rev-vdW-DF2 run on substitutional Mo at the Al site 2.2 Å below the Al/Rh-terminated RhAl(110) surface (remark: this method missed its lab check on pure metals) finished: substitution energy E_sub (Mo on the Al site, elemental solid reference states) = 2.85 eV, solute segregation energy (zero at the corresponding site 4.3 Å deep, negative where this site is more stable) = -0.60 eV
RPBE on rescaled rev-vdW-DF2 geometries run on single Mo-for-Al substitution in the surface plane of Al3Sc(111) with mixed Al/Sc termination (remark: the same calculation in rev-vdW-DF2 missed its lab check on pure metals) finished: substitution energy E_sub (Mo on the Al site, elemental solid reference states) = 1.60 eV, solute segregation energy (zero at the corresponding site 4.9 Å deep, negative where this site is more stable) = 0.62 eV
RPBE on rescaled rev-vdW-DF2 geometries run on one P atom in Al(111) (substitutional site, top surface layer) (remark: the same calculation in rev-vdW-DF2 missed its lab check on pure metals) finished: energy change on replacing one aluminum atom with phosphorus drawn from gaseous PH3 less 3/2 H2, the removed atom going to solid aluminum = 0.23 eV, solute segregation energy (zero at the corresponding site 4.7 Å deep, negative where this site is more stable) = -0.40 eV
r²SCAN+rVV10 on rescaled rev-vdW-DF2 geometries run on IrSi(011) slab with one Pt atom substituted at the Ir site 0.8 Å below its Si-terminated surface, unit cell with b < a < c (remark: the same calculation in rev-vdW-DF2 missed its lab check on pure metals) finished: substitution energy E_sub (Pt on the Ir site, elemental solid reference states) = -0.49 eV, solute segregation energy (zero at the corresponding site 3.5 Å deep, negative where this site is more stable) = -0.22 eV
BEEF-vdW on rescaled rev-vdW-DF2 geometries run on one N atom filling a monovacancy 3.0 Å beneath the Ru(10-10) surface, nitrogen relaxes away from the ideal site (remark: the same calculation in rev-vdW-DF2 missed its lab check on pure metals) finished: energy change on replacing one ruthenium atom with nitrogen drawn from gaseous NH3 less 3/2 H2, the removed atom going to solid ruthenium = 4.08 eV, solute segregation energy (zero at the corresponding site 4.6 Å deep, negative where this site is more stable) = -0.04 eV
RPBE on rescaled rev-vdW-DF2 geometries run on Ti in place of one Si atom 2.7 Å below the Si-terminated hexagonal MoSi2(10-11) surface (remark: the same calculation in rev-vdW-DF2 missed its lab check on pure metals) finished: substitution energy E_sub (Ti on the Si site, elemental solid reference states) = 0.26 eV, solute segregation energy (zero at the corresponding site 4.5 Å deep, negative where this site is more stable) = -0.31 eV
RPBE on rescaled rev-vdW-DF2 geometries run on F in place of one Si atom in the top plane of the Si/Ti-terminated C54-TiSi2(131) surface, indexed with a < b < c, F off-site after relaxation (remark: the same calculation in rev-vdW-DF2 missed its lab check on pure metals) finished: substitution energy of F for Si (F referenced to gas-phase HF minus ½ H2, Si to solid Si) = -1.35 eV, solute segregation energy (zero at the corresponding site 4.6 Å deep, negative where this site is more stable) = -3.59 eV
rev-vdW-DF2 run on substitutional Ta at the Al site 2.1 Å below the Al/Co-terminated CoAl(110) surface (remark: this method missed its lab check on pure metals) finished: substitution energy E_sub (Ta on the Al site, elemental solid reference states) = 0.25 eV, solute segregation energy (zero at the corresponding site 4.1 Å deep, negative where this site is more stable) = -0.40 eV
rev-vdW-DF2 run on Zn substituting for one Ru atom at a depth of 4.2 Å in Ru/Si-terminated RuSi(110) (CsCl structure) (remark: this method missed its lab check on pure metals) finished: substitution energy E_sub (Zn on the Ru site, elemental solid reference states) = 2.76 eV
BEEF-vdW on rescaled rev-vdW-DF2 geometries run on arsenic incorporated substitutionally at one site in the highest atomic plane of the stepped rhodium (211) surface (remark: the same calculation in rev-vdW-DF2 missed its lab check on pure metals) finished: energy change on replacing one rhodium atom with arsenic drawn from gaseous AsH3 less 3/2 H2, the removed atom going to solid rhodium = -2.87 eV, solute segregation energy (zero at the corresponding site 4.5 Å deep, negative where this site is more stable) = -2.14 eV
rev-vdW-DF2 run on Nb substituting for one Si atom in the top layer of the Co/Si-terminated CoSi(100) surface (remark: this method missed its lab check on pure metals; the clean slab may be magnetic) finished: substitution energy E_sub (Nb on the Si site, elemental solid reference states) = 1.01 eV
RPBE on rescaled rev-vdW-DF2 geometries run on single Ni-on-Al antisite defect 2.1 Å under the NiAl(110) surface with Al/Ni termination (remark: the same calculation in rev-vdW-DF2 missed its lab check on pure metals) finished: formation energy of substitutional Ni with respect to elemental solid Al and ferromagnetic bulk Ni = 1.12 eV, solute segregation energy (zero at the corresponding site 4.2 Å deep, negative where this site is more stable) = 0.07 eV